| formula | symmetry | case | functional | remark | result |
|---|---|---|---|---|---|
| SrPt2GeAl | I-4m2 | - | HSE03 | - | lowest Γ-point phonon frequency excluding acoustic modes (imaginary reported as negative) 91.36 cm⁻¹ |
| BaFe2C2 | I4/mmm | +1.5% biaxial strain in the (001) plane | DFT-LDA | - | DOS within ~0.2 eV of EF 0.550 states/eV per atom; mean in-plane stress σ∥ (positive = tensile) 5.461 GPa |
| MoZn2Ga | P4/mmm | - | r2SCAN meta-GGA | - | electron-phonon resistivity at 300 K 38 micro-ohm cm |
| Cu2C4N2H4IBr | P1 | - | HSE06+D3 | - | maximum phonon frequency at Γ (simulation cell) 3206 cm⁻¹; formation energy referenced to the P-1 phases of CuC2NH2Br and CuC2NH2I 2.343 meV atom⁻¹ |
| MgPt2Al | P4/mmm | - | DFT-LDA | - | cell volume per atom 14 Å³/atom |
| Pb2HgSnTe4 | R3m | - | PET-MAD-S 1.6 (machine-learned potential) | without LO-TO splitting | highest-frequency Γ mode without LO–TO splitting 124 cm⁻¹ |
| spinel cadmium indate | Fd-3m | +1% strain applied along the [001] axis | HSE06 hybrid DFT | - | computed lowest direct band-gap energy E_dir 2.604 eV; energy relative to the unstrained structure 0.419 meV atom⁻¹; axial stress under uniaxial loading (tensile positive) 0.975 GPa |
| NiAg5 | Cmmm | - | PBEsol+DMFT | - | largest persistent d-electron local moment in the paramagnet 0.448 μB; highest instantaneous on-site magnetic moment of the d electrons 0.992 μB; quasiparticle mass enhancement 2.005 |
| ordered Cd0.25Hg0.25Zn0.5S | R3m | - | r2SCAN meta-GGA | - | cell volume per atom 23 Å³/atom |
| HfSnGe2O8 | Imm2 | - | HSEsol | - | computed bandgap energy 3.4 eV |
| CaPd2AsP3 | Imm2 | (001) plane strained biaxially by +1.2% | BEEF-vdW | - | lowest Γ-point phonon frequency excluding acoustic modes (imaginary reported as negative) 37.31 cm⁻¹ |
| t-zirconia | - | uniaxial strain ∥ [001]: +2%, transverse dimensions constant | DFT (PBEsol) | - | energy relative to the unstrained structure 3.938 meV atom⁻¹; axial stress under uniaxial loading (tensile positive) 5.497 GPa |